r²SCAN+D3(BJ)+SOC predicts that the (100) surface of TiHf2Mg3N6 [C2/m] (thickness t = 13.2 Å) has an electron affinity of 2.75 eV.
HSE06 hybrid DFT predicts that a sheet of Mo2SeTe3 [P2/m] (number of layers: 2) has an electron affinity of 3.97 eV.